Computed values

When intermetallic Sc12Ni6Al (space group Im-3) is calculated with r²SCAN+rVV10 (remark: the magnetic order is undecided), the highest magnetic moment on any atom is 0.06 μ_B, the volume magnetization μ0M is 0.07 T, the magnitude of the spin polarisation of the Fermi-level density of states is 23 % and the E(lowest non-FM order) − E(FM) is 3 meV per magnetic atom.
We ran r2SCAN on HfCoGe2 (space group P4/nmm) and found that its cell volume per atom is 15.8 Å^3/atom.
When the magnesium tin fluoride MgSnF6 (space group R-3) is calculated with r²SCAN+rVV10, the magnetic moment is 0.00 μ_B/atom.
We ran r²SCAN+rVV10 on the barium cadmium chloride BaCdCl4 (space group I41/a) and found that its modulus of elasticity in shear is 8 GPa and its E is 22 GPa.
We ran r²SCAN+D4 on Dy3NSe3 (space group Pnma) and found that its bulk modulus K is 68 GPa.
When Rb3CrNb4(PO4)8 (space group P1) is calculated with HSE06 (remark: the magnetic order is undecided), the highest magnetic moment on any atom is 3.07 μ_B, the volume magnetization μ0M is 0.08 T and the E(lowest non-FM order) − E(FM) is 1 meV per magnetic atom.
We ran r2SCAN on Zn2Sn2As3N (space group C2) and found that its bulk modulus K is 75 GPa.
When intermetallic HfPt12Pb3 (space group P4/mmm) is calculated with r2SCAN, the enthalpy of formation is -0.39 eV atom⁻¹.